Simulation summary

[LAK] V_O in a TiN(111)/m-HfO2(001)/TiN(111) stack, 2.1 Å from the terminating plane of the electrode at interface 1, local bonding 2 Hf + 1 Ti, density per area 6.3×10¹³ cm⁻² (remark: one site in one model): ΔN_Bader of the electrode due to the defect (positive for electrons gained) = -0.21
[HSE] interstitial F in a stack of orthorhombic Hf0.5Zr0.5O2 between TiN(111) electrodes with 5.6 more O per nm², d = 2.4 Å from the electrode's outermost plane, interface 1, 6.3×10¹³ cm^-2 (remark: one site in one model; run without spin): ΔN_Bader of the electrode due to the defect (positive for electrons gained) = -0.39, Q_Bader(F) = -0.82 e
[r²SCAN] O_i in an m-HfO2(001) stack with TaN(001) electrodes on both sides, d = 2.0 Å from the electrode's outermost plane, interface 2, 7.5×10¹³ cm^-2 (remark: one site in one model; unstable Bader basins): ΔN_Bader of the electrode due to the defect (positive for electrons gained) = -0.60, Q_Bader(O) = -1.33 e
[LAK] H interstitial in an electrode/dielectric/electrode stack of (010)-oriented monoclinic ZrO2 between TiN(001), d = 1.9 Å from the electrode's outermost plane, interface 1, 9.2×10¹³ cm^-2 (remark: one site in one model; the defect moves or rebonds away from this site): ΔN_Bader of the electrode due to the defect (positive for electrons gained) = -0.37, Q_Bader(H) = -0.70 e
[GGA-PBEsol] vacant O site in a stack of non-crystalline HfO2 between Pt(111) contacts, 2.1 Å from the terminating plane of the electrode at interface 2, local bonding 2 Hf + 1 Pt, density per area 9.9×10¹³ cm⁻² (remark: one site in one model): ΔN_Bader of the electrode due to the defect (positive for electrons gained) = 0.85
[LAK] Al on Hf's site in a stack of monoclinic HfO2(010) between W(110) electrodes, 3.0 Å from the electrode's outer plane at interface 1, at a site bonded to 5 O, 9.4×10¹³ per cm² (remark: one site in one model): ΔN_Bader of the electrode due to the defect (positive for electrons gained) = -0.52, Q_Bader(Al) = 2.59 e